Calculated properties

| Crystal | Space group | Case | lab value | Functional | Result |
|---|---|---|---|---|---|
| La$_3$Lu$_4$Th$_4$ | I4/mmm | - | - | r²SCAN | density 9.57 g/cm³; energy above the convex hull of competing phases 48 meV per atom; cohesive energy 4.76 eV/atom; electronic density of states at the Fermi level N(E$_F$) 1.42 per eV per atom |
| Sb3O4Cl | P2/c | - | - | GGA-PBE | density 5.01 g/cm³; energy above the convex hull of competing phases -1 meV per atom; cohesive energy 4.00 eV/atom |
| NaMoO2 | C2/c | - | - | r²SCAN | density 5.85 g/cm³; cohesive energy 4.96 eV/atom |
| Na$_3$YCl$_6$ | R-3 | - | - | r2SCAN+rVV10 | density 2.38 g/cm³; energy above the convex hull of competing phases 15 meV per atom; cohesive energy 3.92 eV/atom |
| La$_4$B$_2$Cl$_5$ | Immm | no spin | - | r²SCAN | density 4.24 g/cm³; cohesive energy 4.98 eV/atom; electronic density of states at the Fermi level N(E$_F$) 0.27 per eV per atom |
| KCoBr3 | R-3c | - | - | r2SCAN+rVV10 | density 4.24 g/cm³; energy above the convex hull of competing phases 46 meV per atom; cohesive energy 3.20 eV/atom |
| ω-Hf | - | - | Hf (P63/mmc): cohesive energy = 619 kJ/mol, or 6.42 eV per atom (atomisation enthalpy); Hf (hcp (A3 type), P63/mmc): density = 13.3 g/cm³ (293 K, X-ray density) | r²SCAN | density 13.44 g/cm³; energy above the convex hull of competing phases 34 meV per atom; cohesive energy 6.33 eV/atom; electronic density of states at the Fermi level N(E$_F$) 0.67 per eV per atom |
| KSb$_5$O$_{12}$ | R3m | - | - | r²SCAN | density 5.06 g/cm³; cohesive energy 4.18 eV/atom |
| CaPb$_4$Te$_5$ | I4/mmm | - | - | r2SCAN+rVV10 | density 7.39 g/cm³; energy above the convex hull of competing phases 7 meV per atom; cohesive energy 3.48 eV/atom |
| BaAgSn | P6$_3$/mmc | no spin | - | r²SCAN | density 6.11 g/cm³; cohesive energy 3.25 eV/atom; electronic density of states at the Fermi level N(E$_F$) 1.08 per eV per atom |
| Ba3CrO5 | I4/mcm | - | - | r2SCAN+U+rVV10 | density 5.91 g/cm³ |
| RbAlF$_3$ | Fm-3m | - | - | r²SCAN | density 3.46 g/cm³; energy above the convex hull of competing phases 321 meV per atom; cohesive energy 4.41 eV/atom |
| PbHgF$_6$ | Amm2 | - | - | r²SCAN | density 8.81 g/cm³; energy above the convex hull of competing phases 83 meV per atom; cohesive energy 2.89 eV/atom |
| Cs3NiO4 | I-42m | - | - | r2SCAN+U | density 4.51 g/cm³ |
| trigonal Ni2PtCl6 | P-3m1 | - | - | r²SCAN | density 4.45 g/cm³; cohesive energy 3.31 eV/atom |
| UNSe | R-3m | - | - | r²SCAN | density 8.83 g/cm³; energy above the convex hull of competing phases 46 meV per atom; cohesive energy 5.86 eV/atom; electronic density of states at the Fermi level N(E$_F$) 0.53 per eV per atom |
| U$_2$TcC$_2$ | I4/mmm | - | - | r²SCAN | density 13.27 g/cm³; cohesive energy 6.73 eV/atom; electronic density of states at the Fermi level N(E$_F$) 1.11 per eV per atom |
| Ce$_3$Si$_4$ | Immm | - | - | r²SCAN | density 5.62 g/cm³; energy above the convex hull of competing phases -14 meV per atom; cohesive energy 5.11 eV/atom; electronic density of states at the Fermi level N(E$_F$) 0.97 per eV per atom |
| BeGeN$_2$ | Pmc2$_1$ | - | - | r²SCAN | density 4.96 g/cm³; cohesive energy 5.08 eV/atom |
| ScMnRh2 | Fm-3m | - | - | r2SCAN+rVV10 | density 8.44 g/cm³; cohesive energy 5.60 eV/atom; electronic density of states at the Fermi level N(E$_F$) 0.562 per eV per atom |
| Tl$_3$VO$_4$ | Pmn2$_1$ | - | - | r²SCAN | density 7.68 g/cm³; energy above the convex hull of competing phases 11 meV per atom; cohesive energy 4.44 eV/atom |
| K$_6$Te$_5$ | R-3 | - | - | GGA-PBE | density 2.89 g/cm³; energy above the convex hull of competing phases 13 meV per atom; cohesive energy 2.46 eV/atom |
| BeCl$_2$ | I-43m | - | BeCl2 (phase not stated): density = 1.899 g/cm³ (298 K), cohesive energy = 1058.1 kJ/mol (298 K, standard enthalpy of atomisation) | r²SCAN | density 0.60 g/cm³; energy above the convex hull of competing phases 25 meV per atom; cohesive energy 3.76 eV/atom |
| Co$_2$VO$_5$ | P-1 | - | - | r²SCAN | density 5.46 g/cm³; energy above the convex hull of competing phases 55 meV per atom; cohesive energy 5.34 eV/atom |